DFT results

Compound & Functional & Remark & n-SBH [eV] & p-SBH [eV] \\
\hline
Ni$_{3}$S$_{2}$ (21$\bar{3}$1) on BaTi$_{2}$O$_{5}$ (10$\bar{1}$), lattice match 2 & r2SCAN+rVV10 with HSE06 band edges & this method failed a lab check: a barrier's change between two metals on one substrate & 1.60 & 1.97 \\
Sc$_{3}$InN (111) on trigonal La$_{2}$O$_{3}$ (0001) & r2SCAN+rVV10 with HSE06 band edges & this method failed a lab check: a barrier's change between two metals on one substrate & 1.00 & 4.27 \\
TiC (100)/MoTe$_{2}$ monolayer contact & r2SCAN+rVV10 with HSE06 band edges & this method failed a lab check: a barrier's change between two contacts, against spectra & 0.578 & 0.798 \\
AuSn (0001) on AgCuS (001) & r2SCAN+rVV10 with HSE06 band edges & this method failed a lab check: a barrier's change between two metals on one substrate & 0.855 & 0.273 \\